crystal; space group; system; functional; remark; result
amorphous In-Ga-O with In:Ga = 3:1; -; "O atom (bonded to 3 In and 1 Ga; 2.85 Å from the defect) at an O vacancy holding one H (charge +1; as H on metal; the missing O was bonded to 3 In; nearest metals In at 2.2 Å, In at 2.5 Å, In at 2.6 Å, In at 2.8 Å and Ga at 3.0 Å)"; LAK on r2SCAN geometries; "such values missed their lab check; a learned potential made the glass"; ¹⁷O quadrupolar coupling constant C_Q -1.74 MHz
B-niobium pentoxide; C2/c; interstitial Au atom (Au_i); r2SCAN; -; "minimum Au–O interatomic distance in charge state +5 1.96 Å; minimum Au–O interatomic distance in charge state +3 1.98 Å; minimum Au–O interatomic distance in charge state +1 2.00 Å"
fluorinated bixbyite-type Y2O3(111) with 3.1 F atoms/nm² in bridge sites; -; "surface Y atom (bonded to 5 O, and to S of the adsorbate; 1.4 Å below the adsorbate-free surface's top heavy atom; one of 3 alike) beside reacted EtSH (split into C2H5S (on Y) and H (on O)), surface concentration Γ = 0.52 nm⁻²"; HSE06 ΔSCF on r2SCAN+rVV10 geometries; "its lab check passed, but had no case like this; other products may be lower; less sure for a transition metal in a compound"; Y 3d5/2 core-level shift with respect to the substrate line 0.36 eV
perovskite SrTiO3 with 3 Nd for Sr and 3 Al for Ti in 8 formula units; -; one quasi-random cell, stress-free, space group P1, pseudocubic axes a ≤ b ≤ c; PBEsol; "not checked against measurements; the cell is polar, so this may be a frozen ferroelectric's response; omits the quantum motion that keeps real SrTiO3 non-polar; includes local shifts around the defects"; P_ionic from formal oxidation states 3.0 μC cm⁻²
wurtzite gallium nitride; -; P–vacancy defect pair (P_N–V_N), total spin moment of 1 μB in the 0 charge state and 0 μB in the -1 charge state; r2SCAN; such values missed their lab check; "Franck–Condon energy EFC in final charge state 0, from the ground-state geometry of initial charge state -1 0.65 eV; electron–phonon coupling strength (Huang–Rhys factor) in charge state 0, from the geometry of charge state -1 22; energy of the effective phonon mode at charge 0, 1D configuration coordinate for the 0/-1 transition 25 meV; Franck–Condon energy EFC in final charge state -1, from the ground-state geometry of initial charge state 0 0.63 eV; electron–phonon coupling strength (Huang–Rhys factor) in charge state -1, from the geometry of charge state 0 19; energy of the effective phonon mode at charge -1, 1D configuration coordinate for the 0/-1 transition 28 meV"
Si0.5Ge0.5(100)-(2×1), with one Cl on each dimer atom; -; "etch step (*Ge)GeCl3 + *Si-Cl → *Ge-*Si + GeCl4(g), where the two that stay were already bonded before the step (GeCl4 leaving, with a neighbour's Cl; once the site has reacted with 2 HCl), at the Ge that starts bonded to Cl at 2.15, Cl at 2.15, Cl at 2.16 and Ge at 2.49 Å, whose 2.49 Å bond breaks, 1.22 nm² cell"; HSE06-D3(BJ)//r2SCAN+rVV10; "r2SCAN+rVV10 missed its lab check on barriers; a better way to the gas may need less; includes the strain of a crowded layer; one random arrangement of the alloy"; maximum energy increase from any state to any later state along the reaction path, counting desorption 2.10 eV
TiSi2; Fddd; free-standing 1.24 nm thick (010) film, with a the shortest axis and c the longest, 18 atomic layers, both faces Si-terminated and cut 0.72 Å above the next Ti layer, with 4.9 F atoms/nm² adsorbed in an ordered layer on the top face, 300 K, current along [100]; PBEsol on rescaled r2SCAN geometries; not checked against measurements; "width-normalized ballistic conductance at ΔEF = -0.2 eV 8.15 G₀/nm; width-normalized ballistic conductance at ΔEF = -0.1 eV 7.91 G₀/nm; width-normalized ballistic conductance at ΔEF = +0.1 eV 6.20 G₀/nm; width-normalized ballistic conductance at ΔEF = +0.2 eV 5.61 G₀/nm"
ceria (CeO2); Fm-3m; interstitial Fe atom (Fe_i); DD-RSH-CAM; -; "minimum Fe–O interatomic distance in charge state +6 1.91 Å; minimum Fe–O interatomic distance in charge state +5 1.93 Å; minimum Fe–O interatomic distance in charge state +4 1.92 Å; minimum Fe–O interatomic distance in charge state +3 1.92 Å; minimum Fe–O interatomic distance in charge state +2 2.27 Å; minimum Fe–O interatomic distance in charge state 0 2.20 Å"
gallium arsenide (GaAs); F-43m; ordered Ge-for-Ga substitution (1 per 8 Ga sites), neutral Ga7GeAs8 supercell, space group F-43m, (111)[11-2] shear, all other stress components relaxed; r2SCAN; -; "shear-induced dilatation at 42% shear strain -6.3 %; shear-induced dilatation at 45.5% shear strain -7.3 %; shear-induced dilatation at 49% shear strain -8.4 %"
a regular O atom near the interface of amorphous SiO2 on amorphous InGaZnO4 (model 2); -; 2.9 Å into the amorphous SiO2 from interface 1, total charge +1, reaction: O-H → H on another O, sought towards the channel's middle; HSE06; "one path at one site in one model; only one step of a longer route, starting from an intermediate; not checked against measurements"; "forward reaction barrier 0.79 eV; reverse activation energy 1.96 eV; total-energy change from initial to final state -1.17 eV"
a 2-atom Rh cluster on bare IrO2(110); -; unreacted with the surface; RPBE; "the same calculation in r2SCAN+rVV10 missed its lab check; may include a change of the surface itself; the thin slab distorts"; energy of the heaped or upright form relative to the flat-lying form 2.92 eV
amorphous phase of SrTiO3; -; reaction Sr-O + H2 → Sr-H + H-O of one molecule with one Sr-O bond, at a representative 2.48 Å Sr–O bond, with the attacked Sr coordinated by 6 O, and the leaving O by 1 Ti and 3 Sr at 99°, 110° and 149° to that bond; PBE0-D3(BJ) on r2SCAN+rVV10 geometries; a learned potential made the glass; "calculated Γ-point band gap of the cell before the molecule is introduced 5.25 eV; calculated Γ–Γ gap of the periodic cell at the reactant-complex geometry 5.24 eV"
subsurface interstitial S under the Ni-terminated δ-Ni2Si(100) surface; -; axes b < a < c, 1.9 S atoms/nm², most stable site up to 2.15 Å deep; rev-vdW-DF2; "this method missed its lab check on pure metals; a host atom moved far off its site"; ΔE vs. S(ads) 2.44 eV
substrate-free graphene; -; one impact of a neutral 25 eV Ar atom, impact along the surface normal, target point offset 0.1 Å from the center of the largest top-layer opening, initial lateral distances 1.32 and 1.36 Å to top C atoms, substrate temperature 0 K, depths referenced to the highest host atom, positive inward; r2SCAN molecular dynamics; one trajectory, not a mean; "E_kin of the slab at 71.4 fs 13.51 eV; E_kin of the slab at 113 fs 11.60 eV"
h-BN; P63/mmc; Be on B's site next to interstitial H, at the measured lattice, charge 0, atom: Be with 3 N at 1.53 to 1.65 Å, part of the defect; r2SCAN ΔSCF; "such values missed their lab check, which had only other elements; functionals differ on Be's initial-state shifts"; "Be 1s initial-state CLS vs. Be_B (q = -1) 2.17 eV; final-state contribution to the Be 1s core-level shift relative to Be on the B site in charge state -1 -0.04 eV"
Cu; Fm-3m; randomly placed In atoms on Cu sites, 25.0 per 100 lattice sites; PBEsol; "the lattice partly rebuilt itself on relaxing; a cell changed shape, which a film might not allow"; "density 8.94 g/cm^3; ΔV/V0 vs. the defect-free crystal with equal site count (uncertainty ≥ 0.5 percentage points) 25.9 %"
MgO; Fm-3m; Al on Mg's site next to interstitial H, charge 0, Cs symmetry, atom: the defect's Al, with 6 O as neighbours; r2SCAN; -; "ωE (stiffest axis, all other atoms clamped) 535 cm⁻¹; ν̃_E (intermediate-stiffness axis, all other atoms fixed) 371 cm⁻¹; lowest principal Einstein frequency of the atom with the rest of the lattice held fixed 367 cm⁻¹"
zinc-blende BP; F-43m; Y on B's site, charge +2, Y relaxed off the site, no free-carrier scattering, 1e20 defects/cm³; r2SCAN + T-matrix and Boltzmann transport; "this method missed its lab check on dopants that give free carriers; rough, as its electronic state depends on the k-points; rough, as an atom is too loosely held to be harmonic; sensitive to a small gap between the defect's levels; its structure depends on the supercell's size"; "suppression of the phonon thermal conductivity at room temperature 80 %; additional thermal resistivity at room temperature 8.3 m K/kW"
Si on Ga's site with added H near the interface of Al2O3 on GaN(0001); -; 6.1 Å into the GaN from its (0001) gallium-face interface with Al2O3 (interface 1); HSE06; "one site in one model; the passivant doesn't stay bonded at the defect; not checked against measurements"; "energy released on binding a free H atom, with the defect in charge state +1 both before and after -0.72 eV; binding energy (BE) relative to gas-phase atomic H (EF − E_VBM = 0 in GaN, positive means bound) 2.74 eV; H binding energy Eb (free-atom reference, positive if bound, EF at GaN midgap) 1.13 eV"
α-tungsten monoboride; I41/amd; -; r2SCAN + spin-orbit coupling; not checked against measurements; "Fermi surface area (both spin channels included) 28.1 Å⁻²; average carrier speed at the Fermi level 7.26 ×10⁵ m/s; density of states at the Fermi level 0.283 states/(eV atom)"
In2O3 (amorphous); -; "O atom (bonded to 3 In; 2.82 Å from the defect) at interstitial H (charge -1; as a hydroxyl; nearest metals In at 2.5 Å, In at 2.6 Å, In at 2.8 Å, In at 2.8 Å and In at 3.0 Å)"; HSE06 on r2SCAN geometries; "such values missed their lab check; a learned potential made the glass; it may ionize in a larger cell; metals trap two of the electrons, and in HSE06 such forms are almost never as stable as charge +1; includes a lasting rearrangement of the glass"; ¹⁷O quadrupolar coupling constant C_Q 3.72 MHz
Ru(0001) surface with a (2×2) overlayer of O in hcp hollows at 0.25 ML coverage; -; "band of the antisymmetric C-H stretch of CH3 bonded to N (the higher in wavenumber of 2 such; 9 modes per cell) at the reacting site after the step Ti(NMe2)4 → Ti(NMe2)3* + NMe2*, slab model with a cell area of 1.0 nm²"; r2SCAN+rVV10; "such values missed their lab check in r2SCAN+rVV10; the product may have lower forms"; "harmonic vibrational frequency of the band's lowest mode 3003 cm⁻¹; harmonic wave number of the uppermost mode in the band 3090 cm⁻¹"
amorphous In-Ga-Zn oxide (In:Ga:Zn = 2:1:2); -; "O atom (neighbours Ga at 1.83 Å (which has 4 O), Zn at 1.93 Å (5 O), In at 2.27 Å (6 O); H at 2.24 Å; 2.24 Å from the defect) at an O vacancy with one H 2.9 Å away (charge -1; as H on metal; the missing O was bonded to 2 Ga and 1 Zn; the metals nearest to the vacant site are In at 2.1 Å, In at 2.1 Å, Zn at 2.2 Å, Zn at 3.3 Å and Ga at 3.4 Å)"; r2SCAN ΔSCF; "not checked against measurements; a learned potential made the glass; it may ionize in a larger cell; metals trap two of the electrons, and in HSE06 such forms are almost never as stable as charge +1; includes a lasting rearrangement of the glass; without the cell's charged background, about 0.2 eV higher per unit of positive charge"; O 1s XPS binding energy shift vs. the mean over O atoms in the defect-free film -0.72 eV
cubic indium phosphide; F-43m; substitutional Rh on the In site (Rh_In), total spin moment of 0 μB in the +2 charge state and 1 μB in the +1 charge state; HSE06; such values missed their lab check; emission linewidth at 0 K for electron capture by the +2 charge state 0.14 eV
a Ga vacancy near the interface of Al2SiO5 on GaN(0001); -; 6.1 Å into the GaN from interface 1, the Ga face, (0001), of GaN against Al2SiO5, at a site bonded to 4 N; TASK; "one site in one model; a metastable level in HSE06; the defect moves or rebonds away from this site; not converged with the cell's size; the same calculation in HSE06 missed its lab check"; thermodynamic charge transition level ε(+3/0) referenced to the GaN valence band maximum 0.39 eV
hafnium (Hf); P63/mmc; interstitial C atom (C_i), lowest-energy site, C coordinated by 6 Hf; r2SCAN; rough, from a coarse k-mesh; relaxation volume 7.2 Å3
bare (110)-oriented tantalum surface; -; ordered monolayer of the carboxylic acid C12H22O2 (R-COOH → RCOO* + ½ H2, R = undec-10-enyl), 2-molecule cell, 5.21 molecules/nm²; rev-vdW-DF2; "not checked against measurements; a carboxylate has bent over, and binds through its carbon too"; "monolayer formation energy per molecule from the uncoated substrate and the vapor (negative values favorable) -3.92 eV; area-normalized reaction energy with respect to the uncoated substrate and the vapor (negative values favorable) -20.4 eV/nm²"
H3PO4-assisted hydrolysis of the Si-O bond of Si(CH2NH2)(OH)2-OSiH3 in water (cluster model of a low-k film or silane monolayer); -; 3 additional explicit water molecules, 1 M etchant, associative mechanism; ωB97M-V/C-PCM//B3LYP-D4; this method missed its lab check; "complexation free energy at 25 °C (reactant complex minus separated reactants) -22.8 kJ/mol; G(TS1) − G(separated reactants) for Si–O formation at 25 °C 14.6 kJ/mol; Gibbs free energy of the first intermediate (adduct) relative to the separated reactants at 25 °C 14.4 kJ/mol; TS2 free energy referenced to the free reactants (H-transfer step, T = 25 °C) 29.1 kJ/mol; relative Gibbs energy of the adduct INT2 (25 °C, separated reactants as zero) 18.9 kJ/mol; Gibbs energy of the third activated complex (breaking of the Si-O bond and transfer of H) minus that of the separated reactants at 25 °C 25.1 kJ/mol"
amorphous In-Ga-Zn-O (In:Ga:Zn = 3:2:1); -; O atom (neighbours Ga at 1.88 Å (which has 6 O), In at 2.19 Å (6 O), In at 2.20 Å (6 O)), defect-free, melt-quenched sample 5, broadened by 1 eV, energy scale aligned to the experimental peak of ZnO; r2SCAN with half a core hole; "such values missed their lab check; a learned potential made the glass"; "rising-edge energy at 0.25 Mb in the O K-edge absorption spectrum 531.49 eV; intensity-weighted mean energy of the O K-edge absorption (528–548 eV) 538.55 eV; O K-edge NEXAFS peak position (1st of 3) 533.8 eV; energy of the 2nd of 3 maxima in the oxygen K-edge X-ray absorption spectrum 536.6 eV; energy position of peak 3 of 3 in the O K-edge absorption spectrum 540.4 eV"
gallium aluminum nitride (GaAl7N8); Cm; substitutional Se on the N site (Se_N), at the 4b lattice site of an ordered alloy, surrounded by 3 aluminum and 1 gallium atoms averaging 1.90 Å from the site; HSE06; "a lower state may be missing; the host's gap may be too narrow; this method missed its lab check"; "(+/0) thermodynamic transition level above the valence band edge 4.92 eV; donor ionization energy (+/0) 0.31 eV"
palladium silicide (Pd2Si); P-62m; vacancy-mediated Au diffusion, occupying the Pd lattice site, associated with a missing Pd atom; r2SCAN; -; "QB(Au, TS) from Bader charge analysis -0.68 e; μ(Au) at the transition state 0 μB; defect relaxation volume in the saddle-point configuration 1.1 Å3; shortest Au-Si interatomic distance at the saddle point 2.47 Å; shortest Au-Pd interatomic distance at the saddle point 2.77 Å"
Al(dmap)I2 adsorbed on Al/Cu-terminated η2-CuAl(001) (axes b < c < a); -; dmap: 1-dimethylamino-2-propoxide; detailed balance with unit sticking on r2SCAN+rVV10//rev-vdW-DF2; "the same calculation in rev-vdW-DF2 missed its lab check on binding energies; some starts fell apart, so it may be short-lived"; "common logarithm of the desorption rate coefficient k_des in s⁻¹ at 200 °C -7.7; common logarithm of the desorption rate coefficient k_des in s⁻¹ at 300 °C -3.0; common logarithm of the desorption rate coefficient k_des in s⁻¹ at 400 °C 0.2"